DFT results

B4P3N [Pm-3m] was studied in MACE-MPA-0 (machine-learned potential) (remark: doubtful: the cell and its end members may not have kept one structure), where its energy of mixing from BP and BN in the Fm-3m structure equals 288.7 meV/atom.